DFT results

| Compound | Case | Method | Remark | ¹¹⁵In quadrupole coupling C_Q (eQV_zz/h) [MHz] |
|---|---|---|---|---|
| a-InGaZnO4 (cooling rate 3 K/ps) | In atom (bonded to 5 O at 2.04 to 2.31 Å), defect-free, melt-quenched sample 7 | LAK on r²SCAN geometries | such values missed their lab check, which had only other elements; a learned potential made the glass | 289 |
| In2O3 (amorphous) | In atom (bonded to 5 O at 2.05 to 2.24 Å), defect-free, melt-quenched sample 1 | HSE06 on r²SCAN geometries | such values missed their lab check, which had only other elements; a learned potential made the glass | -294 |